crystal; system; theory; remark; result
Mo(NMe2)4 adsorbed on Si0.5Ge0.5(100)-(2×1), with one H on each dimer atom; coverage 0.82 per nm², intact; r²SCAN+rVV10; "not checked against measurements; the gap nearly closes, so it's sensitive to the cell and method; one random arrangement of the alloy"; ΔE_ads (negative means binding) -0.73 eV
benzotriazole adsorbed on amorphous SiO2 with 2.1 OSiMe3 and 2.1 OH per nm²; molecular adsorption, coverage 0.69 nm⁻²; RPBE-D3//r²SCAN+rVV10; "not checked against measurements; distant slab atoms move, so it may depend on the cell's size; one small patch, and a learned potential made the glass; the surface is metastable, as it has a lower form"; ΔE_ads (negative means binding) -0.79 eV
Mo((CH3)3CN)2(N(CH3)2)2 adsorbed on Mo(110) precovered with 4.6 O per nm²; 1.75 nm² cell; r²SCAN+rVV10//rev-vdW-DF2; the same calculation in rev-vdW-DF2 missed its lab check on clean surfaces; "binding energy to the surface (negative if bound) -4.72 eV; shift in adsorption energy vs. the clean surface (positive if weaker) 0.56 eV"
F-precovered Ir(111) (13.6 F per nm²) with adsorbed N2H4; 1.03 nm² surface supercell; r²SCAN+rVV10//rev-vdW-DF2; the same calculation in rev-vdW-DF2 missed its lab check on clean surfaces; "binding energy to the surface (negative if bound) -5.06 eV; shift in adsorption energy vs. the clean surface (positive if weaker) -3.06 eV"
MoOCl4 on a Si(100)-(2×1) slab whose dimer atoms each carry one H; molecular adsorption, coverage 0.85 nm⁻²; rev-vdW-DF2//r²SCAN+rVV10; "not checked against measurements; partly dissociated, with a bond stretched by over 18%; at best metastable, as a reacted form is lower in r2SCAN+rVV10; a bond of the surface opens"; ΔE_ads (negative means binding) -0.76 eV
CH3CH2CH3 adsorbed on the Si-terminated TaSi2(10-12) surface; -; RPBE//rev-vdW-DF2; the same calculation in rev-vdW-DF2 missed its lab check; "binding energy to the surface (negative if bound) 0.15 eV; formation energy relative to CH4(g) and H2(g) 1.76 eV"
dicobalt hexacarbonyl tert-butylacetylene adsorbed on bare amorphous InGaZnO4; coverage 0.86 per nm², intact; ωB97M-V//r²SCAN+rVV10; "not checked against measurements; one small patch, and a learned potential made the glass"; ΔE_ads (negative means binding) -1.49 eV
CH3NCH2 adsorbate on the N/Ti-terminated TiN(100) facet; -; rev-vdW-DF2; this method missed its lab check; "binding energy to the surface (negative if bound) -1.04 eV; ΔE_f (vs. CH4(g), NH3(g), H2(g)) 2.06 eV"
CH3F adsorbed on the hydroxylated (0001) surface of α-Al2O3, with 15.3 bridging OH groups per nm²; molecular adsorption, coverage 0.73 nm⁻²; rev-vdW-DF2//r²SCAN+rVV10; not checked against measurements; ΔE_ads (negative means binding) -0.30 eV
TiF4 adsorbed on the (0001) face of β-Si3N4 carrying 6.0 × 10¹⁴ cm⁻² NH2 and 6.0 × 10¹⁴ cm⁻² NH; molecular adsorption, coverage 0.67 nm⁻²; HSE06-D3//r²SCAN+rVV10; not checked against measurements; ΔE_ads (negative means binding) -1.23 eV
AlCl3 on chlorinated rutile TiO2(110) (2.6 terminal Cl and 2.6 bridging Cl per nm²); molecular adsorption, coverage 0.87 nm⁻²; rev-vdW-DF2//r²SCAN+rVV10; "not checked against measurements; depends on the slab's thickness; counts from the monomer, though the vapour can be largely dimers"; ΔE_ads (negative means binding) -1.52 eV
CH3CHCH2 adsorbed on Co/Si-terminated CoSi2(110); -; r²SCAN+rVV10//rev-vdW-DF2; the same calculation in rev-vdW-DF2 missed its lab check; "binding energy to the surface (negative if bound) -1.53 eV; formation energy relative to CH4(g) and H2(g) 1.64 eV"